First-principles data

FrRh5S8 (space group C2/m) was studied in DFT (r2SCAN), where its n-type DOS effective mass equals 5.0 m0, its electron effective density of states (Nc) at 300 K equals 2.8e+20 cm^-3, its CB1–CB2 separation equals 0.18 eV, its effective hole mass equals 2.3 m0, its valence-band density-of-states effective mass equals 6.3 m0 and its effective density of states in the valence band at 300 K equals 3.9e+20 cm^-3. Within r2SCAN+rVV10, RbK2MgBr5 (space group Immm, #71) is found to have an n-type DOS effective mass of 0.37 m0, an electron effective density of states (Nc) at 300 K of 5.6e+18 cm^-3, a CB1–CB2 separation of 1.30 eV, an effective hole mass of 1.7 m0, a valence-band density-of-states effective mass of 6.7 m0 and an effective density of states in the valence band at 300 K of 4.3e+20 cm^-3. C18H16B2F8N4 (space group P-1, #2) was studied in r2SCAN+rVV10, where its n-type DOS effective mass equals 8.7 m0, its electron effective density of states (Nc) at 300 K equals 6.5e+20 cm^-3, its CB1–CB2 separation equals 0.16 eV, its effective hole mass equals 1.7 m0, its valence-band density-of-states effective mass equals 2.2 m0 and its effective density of states in the valence band at 300 K equals 8.4e+19 cm^-3. TlAcGeS4 (space group P21/m) was studied in r2SCAN+rVV10, where its n-type DOS effective mass equals 0.60 m0, its electron effective density of states (Nc) at 300 K equals 1.2e+19 cm^-3, its CB1–CB2 separation equals 0.71 eV, its effective hole mass equals 0.80 m0, its valence-band density-of-states effective mass equals 2.6 m0 and its effective density of states in the valence band at 300 K equals 1.1e+20 cm^-3. C6H13InO3 (space group P1, #1) was studied in r2SCAN+rVV10, where its n-type DOS effective mass equals 2.4 m0, its electron effective density of states (Nc) at 300 K equals 9.2e+19 cm^-3, its CB1–CB2 separation equals 0.14 eV, its effective hole mass equals 19 m0, its valence-band density-of-states effective mass equals 13 m0 and its effective density of states in the valence band at 300 K equals 1.2e+21 cm^-3. Within r2SCAN+rVV10, K2S2 (space group P-62m, #189) is found to have an n-type DOS effective mass of 0.84 m0, an electron effective density of states (Nc) at 300 K of 1.9e+19 cm^-3, a CB1–CB2 separation of 0.20 eV, an effective hole mass of 2.2 m0, a valence-band density-of-states effective mass of 3.6 m0 and an effective density of states in the valence band at 300 K of 1.7e+20 cm^-3. Within DFT (r2SCAN), Na3MoH8 (space group I-42m) is found to have an n-type DOS effective mass of 6.8 m0, an electron effective density of states (Nc) at 300 K of 4.4e+20 cm^-3, a CB1–CB2 separation within the CBM spin channel of 1.74 eV, an effective hole mass of 18 m0, a valence-band density-of-states effective mass of 12 m0 and an effective density of states in the valence band at 300 K of 1e+21 cm^-3. Within r2SCAN+rVV10, RbAu2PS4 (space group I222) is found to have an n-type DOS effective mass of 0.95 m0, an electron effective density of states (Nc) at 300 K of 2.3e+19 cm^-3, a CB1–CB2 separation of 0.81 eV, an effective hole mass of 0.62 m0, a valence-band density-of-states effective mass of 0.73 m0 and an effective density of states in the valence band at 300 K of 1.6e+19 cm^-3. Sr2MgAs2 (space group Ibam, #72) was studied in r2SCAN+rVV10, where its n-type DOS effective mass equals 0.54 m0, its electron effective density of states (Nc) at 300 K equals 9.9e+18 cm^-3, its CB1–CB2 separation equals 0.00 eV, its effective hole mass equals 0.58 m0, its valence-band density-of-states effective mass equals 0.78 m0 and its effective density of states in the valence band at 300 K equals 1.7e+19 cm^-3. melilite-type Y2Be2SiO7 was studied in DFT (r2SCAN), where its n-type DOS effective mass equals 0.75 m0, its electron effective density of states (Nc) at 300 K equals 1.6e+19 cm^-3, its CB1–CB2 separation equals 0.38 eV, its effective hole mass equals 6.9 m0, its valence-band density-of-states effective mass equals 12 m0 and its effective density of states in the valence band at 300 K equals 9.9e+20 cm^-3. Within DFT (r2SCAN), CaPdScO4 (space group C2/c, #15) is found to have an n-type DOS effective mass of 1.6 m0, an electron effective density of states (Nc) at 300 K of 5.2e+19 cm^-3, a CB1–CB2 separation within the CBM spin channel of 1.06 eV, an effective hole mass of 7.7 m0, a valence-band density-of-states effective mass of 13 m0 and an effective density of states in the valence band at 300 K of 1.1e+21 cm^-3. Within DFT (r2SCAN), LiCa2InO4 (space group P2/m, #10) is found to have an n-type DOS effective mass of 0.37 m0, an electron effective density of states (Nc) at 300 K of 5.8e+18 cm^-3, a CB1–CB2 separation of 1.96 eV, an effective hole mass of 2.5 m0, a valence-band density-of-states effective mass of 7.9 m0 and an effective density of states in the valence band at 300 K of 5.5e+20 cm^-3.